1T-zirconium(IV) sulfide, lithium interstitial defect by r2SCAN+rVV10 with HSE06 band edges -> transition level above valence band (+1/0) 1.66 eV, transition level below conduction band (+1/0) 0.02 eV